DFT results

| crystal | symmetry | system | theory | remark | result |
|---|---|---|---|---|---|
| gaseous SbH(iPr)2 | - | name: hydridodiisopropylantimony | B2GP-PLYP-D3(BJ)//ωB97X-D3(BJ) | not checked against measurements | first vertical ionization energy 8.20 eV; ionization energy (adiabatic) 7.72 eV |
| diamond cubic Si | - | arsenic substitutional adjacent to an interstitial nickel atom (As_Si–Ni_i), net spin moment: 0 μB for charge +1, 1 μB for charge 0 | HSE06 + one-dimensional multiphonon theory | the pair isn't bound at some charges; depends on the cell's size; from an extrapolated curve; such values missed their lab check badly, and real capture can be far faster | direct nonradiative multiphonon electron capture cross section at T = 300 K, initial charge state +1 1.3e-14 cm²; direct nonradiative multiphonon electron capture cross section at T = 150 K, initial charge state +1 2.2e-14 cm²; direct nonradiative multiphonon electron capture cross section at T = 450 K, initial charge state +1 9.8e-15 cm²; direct multiphonon electron capture coefficient at 300 K for the defect in charge state +1 2.8e-07 cm³/s; local Arrhenius activation energy of the electron-capture cross-section σn at about 300 K, trap charge +1 before capture -0.02 eV |
| otherwise H-saturated Ge(001)(2×1) | - | reaction Br* + H* → HBr(g) (recombinative desorption) at facing atoms of two dimer rows (Ge-Br and Ge-H), 2.56 nm² slab cell | r²SCAN+rVV10 | its electronic state is in doubt | change in the reaction energy on including ZPE, with the products fully separated -0.06 eV |
| AlIr | Pm-3m | vacancy-assisted silver migration, substituting for Ir, as a complex with a vacant Ir site | optB86b-vdW on r²SCAN geometries | the same calculation in r2SCAN missed its lab check; an upper bound | Ea for diffusion at constant cv 4.36 eV |
| the aqueous cleavage of the Si-Si bond of Si(OH)3-Si(SiH3)(GeH3)2 (a cluster model of SiGe) by water | - | 3 further explicit waters, in pure water, associative path | PBE0-D3(BJ)/SMD//B3LYP-D4 | this method missed its lab check | complexation free energy at 25 °C (reactant complex minus separated reactants) -1.3 kJ mol⁻¹; first transition-state free energy referenced to the reactants at infinite separation (silicon–oxygen bond formation, 25 °C) 60.5 kJ mol⁻¹; Gibbs energy change from the separated reactants to the first intermediate (adduct) at 25 °C 48.6 kJ mol⁻¹; relative Gibbs free energy of transition state 2 at 25 °C (Si–Si bond cleavage and H transfer, separated reactants taken as zero) 76.7 kJ mol⁻¹; Gibbs energy of the 2nd intermediate with respect to the infinitely separated reactants at 25 °C (bond ruptured, new group attached to the centre) 41.1 kJ mol⁻¹; Gibbs energy ΔG of the post-reactive complex relative to the reactants at infinite separation (25 °C) -70.1 kJ mol⁻¹ |
| adsorbed atomic Cl on Si-terminated, (112)-oriented tetragonal WSi2 predosed with O to a coverage of 12.9 × 10¹⁴ atoms/cm² | - | simulation cell of 1.24 nm² in the surface plane | rev-vdW-DF2 | the surface itself rearranges; may include a further rebuilding of the surface | shortest interfacial Cl–Si bond, adsorbate Cl to surface Si 2.03 angstrom |
| the gas-phase ligand exchange TaH3Cp2 + SiH3N(CH3)2 → TaH2(N(CH3)2)Cp2 + SiH4 | - | - | ωB97X-D3(BJ) | - | S(TS) − S(separated reactants) at 298 K and 1 bar on the singlet spin surface -213.3 J/(mol K); ZPE contribution to ΔH‡ relative to the separated reactants on the singlet surface 13.1 kJ mol⁻¹ |
| arsenic vacancy near the interface between Al2O3 and Ga-terminated GaAs(001) | - | d = 4.7 Å from interface 1 on the GaAs side, upper GaAs (001) face with cation termination contacting Al2O3, 4×Ga coordination | HSE | one site in one model; a metastable level; this method missed its lab check; includes rebonding | vertical charge transition level above the GaAs VBM (charge +1 → 0) 1.26 eV; reorganization energy in the final charge state, q = +1 → 0 0.54 eV; vertical charge transition level above the GaAs VBM (charge 0 → +1) 0.27 eV; reorganization energy in the final charge state, q = 0 → +1 0.44 eV; mass-weighted atomic displacement on charge capture or emission, ΔQ (+1/0) 6.0 amu^½ Å |
| bare Cu(111) | - | B atom (in B2H5; bonded to 3 H and B, and to 3 Cu of the surface) of the adsorbed product of the step B2H6 → H* + B2H5* (B2H6 dissociates at its B-H bond), coverage 1.14 per nm² | PBEsol ΔSCF on r²SCAN+rVV10 geometries | its lab check passed, but had no case like this; the product may have lower forms | B 1s core-level binding energy relative to EF (calibrated against one experimental peak) 189.85 eV |
| Al2Pt | Fm-3m | interstitial nitrogen atom adjacent to a vacant aluminum site (N_i–Va_Al) | RPBE | not checked against measurements; a lower pair with a displaced host atom isn't counted; only metastable, as the same atoms are lower as a pair | formation energy above that of the most favorable N site, at the Pt-rich extreme where the formation energy of a native defect falls to zero 1.57 eV; formation energy above that of the most favorable N site, at the Al-rich extreme where the formation energy of a native defect falls to zero 3.31 eV; E_f − E_f,min for N sites at mid-range chemical potentials 2.26 eV |
| m-ZrO2 | - | magnesium incorporated on the zirconium sublattice adjacent to nitrogen incorporated on the oxygen sublattice (Mg_Zr–N_O), charge 0, spin 1/2, on the O site with 3 Zr at a mean 2.09 Å, about C1 symmetry, nucleus: O with 1 N at 1.37 Å, 1 Mg at 2.16 Å and 1 Zr at 2.22 Å, 1.37 Å from the atom with the most spin | PBEsol on HSE06 geometries | - | isotropic ¹⁷O hyperfine constant A_iso -7.88 MHz; uniaxial hyperfine constant b of the oxygen-17 nucleus (A∥ = a + 2b) -33.9 MHz; ¹⁷O CQ -11.2 MHz; net unpaired spin inside the atomic Voronoi polyhedron 0.200 electrons |
| silanol-terminated SiO2 (α-cristobalite, (101) face) with 4.9 single ≡Si–OH sites per nm² | - | C atom (in C10H28GeO2SbSi2; bonded to 2 H, O and C; one of 2 alike) of the adsorbed product of the step O-Ge(OEt)3* + Sb(SiMe3)3 → O-Ge(OEt)2(Sb(SiMe3)2)* + SiMe3(OEt) (earlier: Ge(OEt)4 binds at O-H and loses OEt as EtOH), coverage = 0.61/nm2 | PBEsol ΔSCF on r²SCAN+rVV10 geometries | its lab check passed, but had no case like this; the product may have lower forms; less sure, as electrons probably drifted into a level that the hole pulls down | C 1s BE (vs. E_vac of the adsorbate-free surface, one-point calibration to experiment) 291.93 eV |
| (0001) face of 4H-SiC with one hydrogen atom bonded to every surface silicon atom | - | etch step (*C)3Si• + SF4(g) → (*C)3SiF + SF3(g) (the dangling bond taking F from SF4), periodic slab with a lateral area of 0.98 nm² | RPBE//r²SCAN+rVV10 | not checked against measurements; a structure isn't fully relaxed; on the hexagonally stacked one of this polytype's two terraces | E(separated products) − E(separated reactants) -2.41 eV; desorption energy of the gas-phase product -0.09 eV |
| near-interface As dangling bond back-bonded to one Al, one Ga and one In in Al2O3/As-terminated In0.5Ga0.5As(001) | - | 1.1 Å into the In0.5Ga0.5As from interface 1, the upper As-terminated (001) face of In0.5Ga0.5As against Al2O3, total charge 0, reaction: among the atoms of As-H + HF, a step that breaks As-H, Al-O and F-H and forms As-As, O-Al, O-Al, Al-O, Al-O and H-H | HISS | one path at one site in one model; a more direct path may be much lower; an end point may not be fully relaxed; may include a change elsewhere in the stack; not checked against measurements | forward reaction barrier 0.17 eV; reverse reaction barrier 1.65 eV |
| Pt | Fm-3m | Sn on Pt's site at the 1/2⟨110⟩ 60° dislocation, Burgers vector 1/2⟨110⟩, line along ⟨110⟩, glide plane (111), one defect per 8.3 Å of line | GGA-PBEsol | the same calculation in r2SCAN missed its lab check in other metals | binding energy to the dislocation (positive = attractive) 0.53 eV |
| amorphous In-Ga-Zn oxide (In:Ga:Zn = 3:2:1) | - | O atom (bonded to 1 In and 2 Ga; 2.65 Å from the defect) at an O vacancy holding one H (charge -1; as H on metal; the missing O was bonded to 2 In and 2 Ga; nearest metals Ga at 1.6 Å, Ga at 1.7 Å, In at 2.5 Å, In at 2.9 Å and In at 3.5 Å) | LAK on r²SCAN geometries | such values missed their lab check; a learned potential made the glass; metals trap two of the electrons, and in HSE06 such forms are almost never as stable as charge +1; includes a lasting rearrangement of the glass | NQCC C_Q for ¹⁷O 5.20 MHz |